Simulation summary

At the SevenNet-0 (machine-learned potential) level, cubic WSe3 [Pm-3m] (remark: doubtful: it includes the strain energy of another functional's geometry) shows a total energy with respect to the P4/mbm structure of 292.1 meV atom⁻¹. At the HSE06 level, orthorhombic LaFeO3 [Imma] (remark: doubtful: it includes the strain energy of another functional's geometry) shows a total energy with respect to the P4/mbm structure of -34.41 meV atom⁻¹.